Calculated properties

We ran PET-OMat-S (machine-learned potential) on V3Cr2 (Fmmm, #69) and found that its V/N is 12.6 Å^3/atom. When Sc2GeSb2Te7 (P-3m1, #164) (+1% (0001) biaxial strain) is calculated with r2SCAN+rVV10 (remark: without LO-TO splitting), the highest-frequency Γ mode without LO–TO splitting is 236 cm⁻¹.